Computed values

With r2SCAN with semicore states, we obtain for a Zn atom (bonded to 4 O at 1.89 to 2.08 Å) in low-density amorphous structure of InGaZnO4 at 4.75 grams per cubic centimetre (undefected host, quenched structure no. 7) (remark: such values missed their lab check; a learned potential made the glass) a ⁶⁷Zn NQCC (C_Q) of 24.7 MHz.